Simulation summary

crystal, symmetry, functional, conduction-band effective mass [m0]
ScKS₂, #164, OFR2, 0.83
ScIn6GaN8, P3m1, DFT (r2SCAN), 0.09
Be₃Mg₂S₄Se, #44, MS1, 0.44
YTiNO2, I212121, DFT (PBEsol), 0.75
Hf₃SeS₄Te, #1, rVV10, 0.53
Tl₂Ga₂In₃P₇, #160, HSE03, 0.05
NaSeO4, P-1, hybrid DFT (HSE06), 0.84
Mg2TeO5, Cmcm, DFT (r2SCAN), 0.46